Task: estimate the PET-OMat-S (machine-learned potential) result for AlGaAsSb in R3m.
Answer: elastic constant C44 28.01 GPa

Task: estimate the PET-MAD-S 1.6 (machine-learned potential) result for wurtzite AlN.
Answer: elastic constant C44 117.7 GPa, Hill-averaged Poisson ratio 0.231, empirical Vickers hardness estimate 19.10 GPa, aggregate compressional wave velocity V_P 10.51 km s⁻¹, polycrystalline shear wave velocity 6.219 km s⁻¹ and Debye temperature from elastic constants 939.5 K
In experiments on it, the C44 is 118 GPa, the Poisson's ratio is 0.25 (ceramic, hot-pressed), the Vickers hardness is 1230 kgf/mm² (wurtzite), the longitudinal speed of sound is 11.27 km/s, the transverse speed of sound is 6360 m/s, or 6.36 km/s and the Debye temperature is 1150 K (wurtzite).

Task: estimate the SevenNet-0 (machine-learned potential) result for TaSi2C3 in P3m1.
Answer: elastic constant C44 57.78 GPa, Hill-averaged Poisson ratio 0.327, aggregate compressional wave velocity V_P 6.963 km s⁻¹, polycrystalline shear wave velocity 3.528 km s⁻¹ and Debye temperature from elastic constants 519.2 K

Task: estimate the PET-OMat-S (machine-learned potential) result for Pb2GaVO6 in P4/mmm.
Answer: elastic constant C44 83.63 GPa, Hill-averaged Poisson ratio 0.286, aggregate compressional wave velocity V_P 5.437 km s⁻¹, polycrystalline shear wave velocity 2.978 km s⁻¹ and Debye temperature from elastic constants 429.6 K